Crystal	Space group	Case	Method	Remark	Result
HgTe	No. 216	under uniaxial strain of +2% in the [111] direction	r2SCAN	-	strain-induced change in total energy 2.274 meV per atom; uniaxial stress (+ tensile, − compressive) 1.047 GPa
Cs2BaCaZnSe4	No. 8	+3% equibiaxial strain in (010), other strain components zero	PBEsol	-	strain-induced change in total energy 6.507 meV per atom; mean biaxial stress (tension positive) 0.895 GPa
cubic BAs	No. 216	under uniaxial strain of +2% in the [001] direction	PBEsol	-	strain-induced change in total energy 4.142 meV per atom; uniaxial stress (+ tensile, − compressive) 4.961 GPa
A15 Nb3Ge	No. 223	under uniaxial strain of +1.5% in the [001] direction	OFR2	doubtful	strain-induced change in total energy -1.428 meV per atom